Simulation summary

At the HSE06 on r2SCAN geometries level, an O atom (bonded to 2 In and 1 Zn at 1.94 to 2.23 Å) in a-InGaZnO4 at a low density of 5.24 g/cm³ (pristine, quenched model 4) (remark: such values missed their lab check; a learned potential made the glass) shows a ¹⁷O QCC (C_Q) of 4.71 MHz.